Simulation summary

formula & case & theory & remark & g(E$_{F}$) for cation layer 1 [per eV per cation] & g(E$_{F}$) for cation layer 2 [per eV per cation] & g(E$_{F}$) for cation layer 3 [per eV per cation] & g(E$_{F}$) for cation layer 4 [per eV per cation] & g(E$_{F}$) for cation layer 5 [per eV per cation] & g(E$_{F}$) for cation layer 6 [per eV per cation] \\
\hline
short-circuited TaN(111)/Hf$_{0.5}$Zr$_{0.5}$O$_{2}$(001)/TaN(111) capacitor with a polar Pca2_1 film and Ta-terminated electrodes & 8 cation planes thick, ordered alloy, rock-salt TaN strained to fit the film, abrupt single-domain model, polarization counted from cubic fluorite, with 1/2 O added and 1/2 H added for each outermost cation at its top interface, polarized toward the top interface, planes counted from the interface that the polarization points away from & r²SCAN+rVV10 & not checked against measurements; an electrode reconstructed & 0.34 & 0.016 & 0.0016 & 0.00015 & 4.7e-05 & 0.00036 \\
a shorted capacitor of polar (Pca21) ZrO2 (111) between Ru(0001) electrodes & 6 cation planes thick, hcp Ru strained to fit the film, abrupt single-domain model, polarization counted from cubic fluorite, with 1 O removed for each outermost cation at its top interface, polarized toward the top interface, planes counted from the interface that the polarization points away from & r²SCAN+rVV10 & not checked against measurements & 0.10 & 0.0058 & 0.00041 & 0.00085 & 0.014 & 0.23 \\
shorted capacitor of polar (Pca21) Hf0.5Zr0.5O2 (001) on Ti-ended TiN(111) and under Ta(110) & 8 cation planes thick, ordered alloy, rock-salt TiN and bcc Ta strained to fit the film, abrupt single-domain model, polarization counted from cubic fluorite, polarized toward the top interface, planes counted from the interface that the polarization points away from & r²SCAN+rVV10 & not checked against measurements & 0.20 & 0.0087 & 0.00091 & 8e-05 & 8.5e-05 & 0.0011 \\
a shorted capacitor of wurtzite Ga0.67Sc0.33N (0001) between N-ended ZrN(111) electrodes & 8 cation planes thick, ordered alloy with zigzag chains of the rarer cation, rock-salt ZrN strained to fit the film, abrupt single-domain model, planes counted from the interface that the polarization points away from & r²SCAN+rVV10 & not checked against measurements; an electrode reconstructed & 4.6e-05 & 1.3e-05 & 4e-06 & 4.8e-06 & 1.8e-05 & 0.00014 \\
shorted MIM capacitor with a wurtzite Al$_{0.67}$Sc$_{0.33}$N(0001) dielectric and W(110) electrodes & 8 cation planes thick, ordered alloy with zigzag chains of the rarer cation, bcc W strained to fit the film, abrupt single-domain model, with 1/3 N added for each outermost cation at its top interface, polarized away from the top interface, planes counted from the interface that the polarization points away from & r²SCAN+rVV10 & not checked against measurements & 0.025 & 0.0032 & 0.00028 & 8.6e-05 & 0.00023 & 0.0012 \\
hexagonal wurtzite Ga$_{0.67}$Sc$_{0.33}$N(0001) slab between the Si-terminated (111) surfaces of two CoSi$_{2}$ electrodes shorted together & 8 cation planes thick, ordered alloy with zigzag chains of the rarer cation, fluorite-type CoSi2 strained to fit the film, abrupt single-domain model, planes counted from the interface that the polarization points away from & r²SCAN+rVV10 & not checked against measurements & 0.018 & 0.0013 & 0.00020 & 5e-05 & 0.00017 & 0.0017 \\
a shorted capacitor of polar (Pca21) Hf0.5Zr0.5O2 (111) between Pt(111) electrodes & 6 cation planes thick, ordered alloy, fcc Pt strained to fit the film, abrupt single-domain model, polarization counted from cubic fluorite, with 1/2 O added for each outermost cation at its top interface, polarized away from the top interface, planes counted from the interface that the polarization points away from & r²SCAN+rVV10 & not checked against measurements; an electrode reconstructed & 0.015 & 0.0011 & 7.6e-05 & 0.00011 & 0.0020 & 0.028 \\
a shorted capacitor of wurtzite Al0.67Sc0.33N (0001) between Mo(110) electrodes & 8 cation planes thick, ordered alloy with zigzag chains of the rarer cation, bcc Mo strained to fit the film, abrupt single-domain model, with 1 N removed and 1 O added for each outermost cation at its top interface, polarized toward the top interface, planes counted from the interface that the polarization points away from & r²SCAN+rVV10 & not checked against measurements & 0.043 & 0.0050 & 0.00068 & 0.00010 & 8.7e-05 & 0.00040 \\
shorted MIM capacitor with a wurtzite Al$_{0.67}$Sc$_{0.33}$N(0001) dielectric and Ir(111) electrodes & 8 cation planes thick, ordered alloy with zigzag chains of the rarer cation, fcc Ir strained to fit the film, abrupt single-domain model, polarized from bottom to top, with one N moved from the film's outermost layer into the electrode at the top interface, one per 55 Å², neutral cell, planes counted from the interface that the polarization points away from & r²SCAN+rVV10 & not checked against measurements & 0.042 & 0.0030 & 0.00060 & 9e-05 & 0.00018 & 0.00080 \\
a shorted capacitor of polar (Pca21) Hf0.5Zr0.5O2 (001) between Ti-ended TiC(111) electrodes & 8 cation planes thick, ordered alloy, rock-salt TiC strained to fit the film, abrupt single-domain model, polarization counted from cubic fluorite, polarized from bottom to top, with one O moved from the film's outermost layer into the electrode at the top interface, one per 79 Å², neutral cell, planes counted from the interface that the polarization points away from & r²SCAN+rVV10 & not checked against measurements; an electrode reconstructed; the defect may be spread over several sites; the film became distorted at an interface & 0.16 & 0.011 & 0.0013 & 0.00032 & 0.0010 & 0.0084 \\
a shorted capacitor of polar (Pca21) Hf0.5Zr0.5O2 (001) between O-ended IrO2(100) electrodes & 8 cation planes thick, ordered alloy, rutile IrO2 strained to fit the film, abrupt single-domain model, polarization counted from cubic fluorite, with 1 O removed for each outermost cation at its top interface, polarized toward the top interface, planes counted from the interface that the polarization points away from & r²SCAN+rVV10 & not checked against measurements; some inner layers became tetragonal or distorted; an electrode reconstructed & 0.046 & 0.0029 & 0.00032 & 2.4e-05 & 2e-05 & 0.00026 \\
short-circuited TiN(111)/ZrO$_{2}$(001)/TiN(111) capacitor with a polar Pca2_1 film and Ti-terminated electrodes & 8 cation planes thick, rock-salt TiN strained to fit the film, abrupt single-domain model, polarization counted from cubic fluorite, with 1/2 H added for each outermost cation at its top interface, polarized toward the top interface, planes counted from the interface that the polarization points away from & r²SCAN+rVV10 & not checked against measurements & 0.25 & 0.018 & 0.0020 & 0.00033 & 0.00089 & 0.013 \\